DFT results

At the DFT-r2SCAN level, trigonal Al3AsSb2 (space group No. 156) shows a cell volume per atom of 27.3 A^3/atom.
At the DFT (LDA) level, orthorhombic Zr2SnGeO8 (space group No. 65) (remark: doubtful: it includes the strain energy of another functional's geometry) shows a formation energy from the elements of -2.82 eV atom⁻¹.
According to DFT-PBEsol, rhombohedral ordered AlP0.6Sb0.4 (space group No. 160) has a C33 of 138.6 GPa, a C44 of 31.80 GPa, a polycrystalline Poisson's ratio ν (Hill average) of 0.273, an empirical-model Hv of 5.593 GPa, a polycrystalline P-wave velocity of 5.992 km/s and a polycrystalline transverse sound velocity of 3.347 km/s.
At the M06 level, orthorhombic Sc2S2Se (space group No. 71) ([001] axis strained by +2%, remaining dimensions unchanged) shows a calculated min. direct gap of 3.287 eV.
According to GFN1-xTB (tight binding), Ga5PAs3Sb (space group R3m) has a bulk modulus B of 58 GPa.
At the DFT-PBEsol level, Cs3KTe2 (space group P-4m2) shows a formation energy from the elements of -1.01 eV atom⁻¹.
According to DFT-r2SCAN, Y3PdAg2 (space group P4/mmm) (at 0.5 GPa) has a cell volume per atom of 22.9 A^3/atom.
At the DFT (LDA) level, As4Se3 (space group R-3m) (at 6 GPa) shows a cell volume per atom of 19.6 A^3/atom.
At the DFT (LDA) level, monoclinic PdPtAuCu2 (space group No. 8) (under 10 GPa) shows a DOS near E_F (about ±0.2 eV) of 0.442 states/eV per atom.
At the HISS level, WMoRu2 (space group Pmmm) (remark: without LO-TO splitting) shows a highest Γ-point phonon frequency of 234 cm^-1.
At the DFT-PBEsol level, WPtAu (space group P4/nmm) shows a DOS near E_F (about ±0.2 eV) of 0.440 states/eV per atom, a Voigt–Reuss–Hill shear modulus of 67.53 GPa, a Hill Young's modulus E_H of 185.4 GPa, a C11 of 435.1 GPa, a C12 of 137.0 GPa and a C13 of 184.0 GPa.
At the DFT-r2SCAN level, WNbAl10 (space group P312) shows a DOS near E_F (about ±0.4 eV) of 0.371 states/eV per atom.
According to DFT-r2SCAN, monoclinic Mg2Ge2As3P (space group No. 5) has a cell volume per atom of 24.0 A^3/atom.
At the DFT-PBEsol level, orthorhombic NbTaW2Si2 (space group No. 42) shows a DOS near E_F (about ±0.2 eV) of 0.757 states/eV per atom, a Voigt–Reuss–Hill shear modulus of 120.2 GPa, a Hill Young's modulus E_H of 311.1 GPa, an orientationally averaged unscreened plasma frequency of 4.272 eV, a direction-averaged resistivity scaling figure of merit (ρ_0λ) of 11.10 10⁻¹⁶ Ω m² and a polycrystalline Poisson's ratio ν (Hill average) of 0.294.
At the MACE-MPA-0 (machine-learned potential) level, monoclinic ordered Rb0.5K0.5O3 (space group No. 12) (remark: doubtful: it relaxed to a cell whose proportions differ from the given one's by over 8%; without LO-TO splitting) shows a highest Γ-point phonon frequency of 1259 cm^-1.
According to DFT-HSE06, tetragonal Mn2Co4Al3In3 (space group No. 139) has a magnetization M of 1.11 μB per atom.